Computed values

Compound  Space group  System  Theory  Remark  Result
monoclinic La4Ir3RhAu2  Cm, No. 8  -  PBEsol+DMFT  -  long-time d-shell moment in the paramagnet (maximum over sites) 0.034 Bohr magnetons; largest instantaneous d-electron local moment 1.196 Bohr magnetons; mass enhancement factor 1.017
CoCuAl  F-43m  Cd substituting for Cu, 1 in 16  PBEsol+DMFT  -  long-time d-shell moment in the paramagnet (maximum over sites) 0.718 Bohr magnetons; largest instantaneous d-electron local moment 1.565 Bohr magnetons
Nb2V2N5  Cm  -  PBEsol+DMFT  -  long-time d-shell moment in the paramagnet (maximum over sites) 0.395 Bohr magnetons; largest instantaneous d-electron local moment 1.732 Bohr magnetons; mass enhancement factor 1.391
Ba2Nb5O9  P4/mmm  -  PBEsol+DMFT  -  long-time d-shell moment in the paramagnet (maximum over sites) 0.156 Bohr magnetons; largest instantaneous d-electron local moment 1.550 Bohr magnetons
A15 V3Al  -  lithium on the aluminum site (Li_Al), sublattice concentration 1/8  PBEsol+DMFT  -  long-time d-shell moment in the paramagnet (maximum over sites) 0.527 Bohr magnetons; largest instantaneous d-electron local moment 1.978 Bohr magnetons
rutile GeO2  P42/mnm, No. 136  palladium on the germanium site (Pd_Ge), sublattice concentration 1/16  PBEsol+DMFT  -  long-time d-shell moment in the paramagnet (maximum over sites) 0.033 Bohr magnetons; largest instantaneous d-electron local moment 1.091 Bohr magnetons
tetragonal Co2NiGa3  P4/mmm, No. 123  -  PBEsol+DMFT  -  long-time d-shell moment in the paramagnet (maximum over sites) 0.181 Bohr magnetons; largest instantaneous d-electron local moment 1.373 Bohr magnetons; mass enhancement factor 1.387
cubic TiNbFe4  F-43m, No. 216  -  PBEsol+DMFT  -  long-time d-shell moment in the paramagnet (maximum over sites) 0.822 Bohr magnetons; largest instantaneous d-electron local moment 1.999 Bohr magnetons
trigonal ZrTiVN3  P3m1, No. 156  sulfur on the nitrogen site (S_N) (next to 3 Ti and 3 V), sublattice concentration 1/12  PBEsol+DMFT  -  long-time d-shell moment in the paramagnet (maximum over sites) 0.969 Bohr magnetons; largest instantaneous d-electron local moment 2.039 Bohr magnetons
tetragonal FePdNi2N  P4/mmm, No. 123  zinc on the iron site (Zn_Fe), sublattice concentration 1/6  PBEsol+DMFT  -  long-time d-shell moment in the paramagnet (maximum over sites) 2.636 Bohr magnetons; largest instantaneous d-electron local moment 2.837 Bohr magnetons
tetragonal Ba2LaCo2TaO8  P4/mmm, No. 123  neutral lanthanum-on-barium antisite defect (La_Ba), 28 atoms/cell  PBEsol+DMFT  -  long-time d-shell moment in the paramagnet (maximum over sites) 2.864 Bohr magnetons; largest instantaneous d-electron local moment 2.905 Bohr magnetons
NbTiS2Se2  C2/m  -  PBEsol+DMFT  -  long-time d-shell moment in the paramagnet (maximum over sites) 0.156 Bohr magnetons; largest instantaneous d-electron local moment 1.706 Bohr magnetons; mass enhancement factor 1.086
Nb4ZnSnC2  P-6m2  (11-20) surface, 6.3 Å film  PBEsol+DMFT  -  long-time d-shell moment in the paramagnet (maximum over sites) 0.157 Bohr magnetons; largest instantaneous d-electron local moment 1.710 Bohr magnetons; mass enhancement factor 1.091
trirutile NiTa2O6  -  phosphorus on the nickel site (P_Ni), sublattice concentration 1/4  PBEsol+DMFT  -  long-time d-shell moment in the paramagnet (maximum over sites) 1.877 Bohr magnetons; largest instantaneous d-electron local moment 1.919 Bohr magnetons
cubic LiBa2RuO6  Fm-3m, No. 225  copper on the lithium site (Cu_Li), sublattice concentration 1/4  PBEsol+DMFT  -  long-time d-shell moment in the paramagnet (maximum over sites) 0.925 Bohr magnetons; largest instantaneous d-electron local moment 1.870 Bohr magnetons
Y2CrFe3Co2C2  Fmmm  -  PBEsol+DMFT  -  long-time d-shell moment in the paramagnet (maximum over sites) 1.707 Bohr magnetons; largest instantaneous d-electron local moment 2.444 Bohr magnetons
tavorite-type FeSO4F  C2/c, No. 15  tin on the iron site (Sn_Fe), sublattice concentration 1/4  PBEsol+DMFT  not the ground state  long-time d-shell moment in the paramagnet (maximum over sites) 4.789 Bohr magnetons; largest instantaneous d-electron local moment 4.809 Bohr magnetons
trigonal RbGeVCl6  P312, No. 149  -  PBEsol+DMFT  -  long-time d-shell moment in the paramagnet (maximum over sites) 2.013 Bohr magnetons; largest instantaneous d-electron local moment 2.232 Bohr magnetons
monoclinic RuCoNi  C2/m, No. 12  -  PBEsol+DMFT  -  long-time d-shell moment in the paramagnet (maximum over sites) 0.719 Bohr magnetons; largest instantaneous d-electron local moment 1.623 Bohr magnetons; mass enhancement factor 1.896
orthorhombic Ag2CrGaF8 (010)  Cmmm, No. 65  7.6 Å thick  PBEsol+DMFT  -  long-time d-shell moment in the paramagnet (maximum over sites) 2.942 Bohr magnetons; largest instantaneous d-electron local moment 3.022 Bohr magnetons
TaCo2  Fd-3m  Na substituting for Co, 1 in 16  PBEsol+DMFT  -  long-time d-shell moment in the paramagnet (maximum over sites) 0.242 Bohr magnetons; largest instantaneous d-electron local moment 1.481 Bohr magnetons
trigonal CrWOs6  P-3m1, No. 164  -  PBEsol+DMFT  -  long-time d-shell moment in the paramagnet (maximum over sites) 0.195 Bohr magnetons; largest instantaneous d-electron local moment 1.981 Bohr magnetons; mass enhancement factor 1.050
Sc5CoZn4  P4/mmm  Al substituting for Zn (8-fold site), 1 in 16  PBEsol+DMFT  -  long-time d-shell moment in the paramagnet (maximum over sites) 0.390 Bohr magnetons; largest instantaneous d-electron local moment 1.501 Bohr magnetons
cubic InNiGe  F-43m, No. 216  -  PBEsol+DMFT  -  long-time d-shell moment in the paramagnet (maximum over sites) 0.037 Bohr magnetons; largest instantaneous d-electron local moment 0.957 Bohr magnetons; mass enhancement factor 1.103
Pt3Ni  I4/mmm  (100) surface, 7.7 Å film  PBEsol+DMFT  -  long-time d-shell moment in the paramagnet (maximum over sites) 0.591 Bohr magnetons; largest instantaneous d-electron local moment 1.062 Bohr magnetons; mass enhancement factor 1.568
orthorhombic CrFe2AlB4  Pmmm, No. 47  germanium on the aluminum site (Ge_Al), sublattice concentration 1/4  PBEsol+DMFT  -  long-time d-shell moment in the paramagnet (maximum over sites) 0.807 Bohr magnetons; largest instantaneous d-electron local moment 1.937 Bohr magnetons
TaCo4Al3  I4/mmm  (100) surface, 6.1 Å film  PBEsol+DMFT  -  long-time d-shell moment in the paramagnet (maximum over sites) 0.352 Bohr magnetons; largest instantaneous d-electron local moment 1.426 Bohr magnetons; mass enhancement factor 1.501
orthorhombic Mn4FePt3  Pmmm, No. 47  -  PBEsol+DMFT  -  long-time d-shell moment in the paramagnet (maximum over sites) 3.787 Bohr magnetons; largest instantaneous d-electron local moment 3.910 Bohr magnetons
monoclinic Ni2Cu (001)  C2/c, No. 15  4.0 Å thick  PBEsol+DMFT  -  long-time d-shell moment in the paramagnet (maximum over sites) 0.476 Bohr magnetons; largest instantaneous d-electron local moment 1.022 Bohr magnetons; mass enhancement factor 3.269
NaCaCrH6  F-43m  -  PBEsol+DMFT  -  long-time d-shell moment in the paramagnet (maximum over sites) 3.229 Bohr magnetons; largest instantaneous d-electron local moment 3.409 Bohr magnetons
rhombohedral CoPd2Pt  R3m, No. 160  -  PBEsol+DMFT  -  long-time d-shell moment in the paramagnet (maximum over sites) 1.662 Bohr magnetons; largest instantaneous d-electron local moment 1.967 Bohr magnetons; mass enhancement factor 2.817
tetragonal MnPd3Zn4  P4/mmm, No. 123  -  PBEsol+DMFT  -  long-time d-shell moment in the paramagnet (maximum over sites) 3.248 Bohr magnetons; largest instantaneous d-electron local moment 3.417 Bohr magnetons